Formula & Symmetry & System & Method & Remark & Surface energy per unit area [J/m^2] \\
\hline
TbMnO3(100) surface & Pnma, #62 & - & r2SCAN & - & 1.17 \\
Sc2SbTe(20-21) surface & P6_3/mmc, #194 & - & r²SCAN+rVV10 & - & 0.96 \\
SrBAsO5(11-20) surface & P3_1, #144 & - & r2SCAN & - & 0.64 \\
Ga5SnSb3Te(03-1) surface & P1, #1 & - & r²SCAN+rVV10 & - & 0.67 \\
8H-BaMnO3 & P63/mmc & (10-10) surface & r²SCAN+U & may be polar & 1.22 \\
CaMgZnAs2(10-12) surface & P3m1, #156 & - & r²SCAN+rVV10 & - & 0.88 \\
CuAlOTe(101) surface & P4/nmm, #129 & - & r2SCAN & perhaps lowered by a distortion & 0.32 \\
ordered Mg0.75Hg0.25Te(101) surface & I-42m, #121 & - & r²SCAN+rVV10 & - & 0.52 \\
AgPtPS2 & Cmc21 & (010) surface & r²SCAN+rVV10 & - & 0.84 \\
Sc2BiP(10-14) surface & R-3m, #166 & - & r2SCAN & - & 0.60 \\
LaSc3Te6(30-1) surface & P2_1/m, #11 & - & r2SCAN & - & 0.37 \\
V3Cr2B6(131) surface & Cmmm, #65 & ISPIN = 1 & r2SCAN & - & 2.89 \\
CoAsS(111) surface & P2_13, #198 & ISPIN = 1 & r²SCAN+rVV10 & may be polar & 1.89 \\
LiCaMgSiN3 & C2/m & (11-2) surface & r2SCAN & - & 1.23 \\
Hf3N(10-10) surface & R-3c, #167 & - & r2SCAN & - & 2.33 \\
hcp Ru(10-10) surface & P6_3/mmc, #194 & - & r2SCAN & - & 3.19 \\
Pb3Sn(112) surface & P-4m2, #115 & - & r2SCAN & - & 0.27 \\
C15 HfW2 & Fd-3m & (100) surface & r2SCAN & - & 3.48 \\
ordered Sn0.75Ge0.25O2(010) surface & Immm, #71 & - & r2SCAN & - & 1.23 \\
Ca3NiMnO6 & R-3c & (12-32) surface & r2SCAN & - & 1.36 \\
rock-salt CaPo(100) surface & - & - & r2SCAN & - & 0.32 \\
AgCuHgSnTe4 & I-4 & (312) surface & r2SCAN & - & 0.34 \\
C14 TiZn2(20-23) surface & - & - & r2SCAN & - & 1.85 \\
chalcopyrite MgSnP2(110) surface & - & - & r2SCAN & - & 0.80 \\
Mn4RuGa5(210) surface & P4/m, #83 & - & r2SCAN & - & 1.49 \\
CuBe2GaSe4(111) surface & I-42m, #121 & - & r2SCAN & may be polar & 0.68 \\
ordered AlSb0.5P0.5(102) surface & I-42d, #122 & - & r2SCAN & - & 0.79 \\
Th2In(211) surface & I4/mcm, #140 & - & r2SCAN & - & 1.12 \\
ordered Mg0.2Zn0.8Ag(110) surface & P4/mmm, #123 & - & r2SCAN & - & 0.97 \\
PrHg6 & P4/mmm & (001) surface & r2SCAN & - & 0.46 \\
K3PS4(011) surface & Pnma, #62 & - & r2SCAN & - & 0.25 \\
PbCu2SiS4(10-12) surface & P3_221, #154 & - & r2SCAN & - & 0.44 \\